Simulation summary

β-Si3N4 (P63/m), P on Si's site next to Ti on Si's site, charge -2, spin 1/2, about C1 symmetry by r²SCAN on HSE06 geometries → sum of N atomic spin populations 0.11 electrons, sum of P atomic spin populations 0.01 electrons, sum of Si atomic spin populations 0.08 electrons, sum of Ti atomic spin populations 0.80 electrons
monoclinic zirconia, N_O-Sr_Zr associate, charge +2, spin 1/2, on the O site with 3 Zr at a mean 2.09 Å, about C1 symmetry by HSE06 → sum of N atomic spin populations 0.65 electrons, sum of O atomic spin populations 0.34 electrons, sum of Sr atomic spin populations 0.00 electrons, sum of Zr atomic spin populations 0.01 electrons